Simulation summary

* reaction Ru(acac)2(CO)2* + O* → Ru(acac)(CO)2* + CH3C(O)2CHC(CH3)O* on Ru(10-15) precovered with 5.9 O per nm², 1.69 nm² cell, acac: acetylacetonate: rev-vdW-DF2 (remark: this method missed its lab check on clean surfaces' barriers; the barrier may be too high, as the path starts above the reactants' lowest state; the saddle has no imaginary mode on a rigid slab; the layer rearranges into a higher form than its reference, and a lower one may exist; the search may have missed a lower arrangement of the layer; the clean surface was searched harder than the layer; DFT didn't follow the whole path; the clean surface's cell may differ in width; the clean surface's value is doubtful; it binds differently on the clean surface) change in transition-state energy from the clean surface, with both energies relative to the gas 3.03 eV